NbCo4Zn (F-43m, cubic) was studied in r²SCAN, where its site-averaged Co spin moment (incl. induced contributions) equals 1.33 μB.

Within r2SCAN+rVV10, GdIrI6 (C2, monoclinic) is found to have an electron effective mass me* at 6° to [101] of 0.93 m₀, a me*[010] of 2.6 m₀ and an electron effective mass me* at 6° to [10−1] of 10 m₀.

Within r²SCAN, Y4AsPS2 (P2/m, monoclinic) is found to have a ħω_p (intraband, unscreened) of 4.88 eV, a lowest of the three principal unscreened plasma energies of 4.82 eV, a lowest volume plasmon energy Ep of 1.80 eV, a width of the transparency window above the plasmon of 0.32 eV, a solar absorptance αs (opaque) of 48 % and a visible transmittance T_vis at a film thickness of 10 nm of 80 %.

Pt5Sn (C2/m, monoclinic) was studied in r²SCAN, where its principal EFG component Vzz at the Sn site equals -3.79 ×10²¹ V/m² and its electric field gradient asymmetry η at the tin nucleus equals 0.68.